Task: estimate the r2SCAN+rVV10 result for a surface W atom (bonded to H and 10 W, and to C of the adsorbate; level with the adsorbate-free surface's top heavy atom) beside intact adsorbed Pt(MeCp)Me3 on bare W(110) (coverage 0.88 per nm²) (remark: partly dissociated, with a bond stretched by over 18%; at best metastable, as a reacted form is lower).
Answer: internuclear distance of the tungsten-hydrogen bond 2.23 Å, length of the shortest tungsten–tungsten bond 2.67 Å, longest W-W bond distance 3.18 Å and interatomic distance of the W-C bond (substrate to adsorbate) 2.36 Å